{"compound": "SiF4 adsorbate on the silicon-terminated (112) face of tetragonal-phase WSi2", "method": "rev-vdW-DF2", "remark": "this method missed its lab check on binding energies", "ΔG_ads (harmonic approximation, 200 °C, 10 Pa) [eV]": 0.86, "ΔG_ads (harmonic approximation, 300 °C, 10 Pa) [eV]": 1.07, "ΔG_ads (harmonic approximation, 400 °C, 10 Pa) [eV]": 1.27}
{"compound": "PtCl2(CO)2(ads) on PtSi(011) (b < a < c setting) with outermost Si layer", "method": "rev-vdW-DF2", "remark": "this method missed its lab check on binding energies; a pose with a barely broken bond is lower; some starts fell apart, so it may be short-lived", "ΔG_ads (harmonic approximation, 200 °C, 10 Pa) [eV]": -0.46, "ΔG_ads (harmonic approximation, 300 °C, 10 Pa) [eV]": -0.19, "ΔG_ads (harmonic approximation, 400 °C, 10 Pa) [eV]": 0.07}
{"compound": "Zn(N(CH3)2)(C2H5) adsorbed on W(110)", "method": "optB88-vdW//rev-vdW-DF2", "remark": "the same calculation in rev-vdW-DF2 missed its lab check on binding energies; some starts fell apart, so it may be short-lived", "ΔG_ads (harmonic approximation, 200 °C, 10 Pa) [eV]": -1.42, "ΔG_ads (harmonic approximation, 300 °C, 10 Pa) [eV]": -1.14, "ΔG_ads (harmonic approximation, 400 °C, 10 Pa) [eV]": -0.86}
{"compound": "CH3NCH2 on Si-terminated NbSi2(10-12)", "method": "RPBE//rev-vdW-DF2", "remark": "the same calculation in rev-vdW-DF2 missed its lab check on binding energies", "ΔG_ads (harmonic approximation, 200 °C, 10 Pa) [eV]": 0.54, "ΔG_ads (harmonic approximation, 300 °C, 10 Pa) [eV]": 0.82, "ΔG_ads (harmonic approximation, 400 °C, 10 Pa) [eV]": 1.10}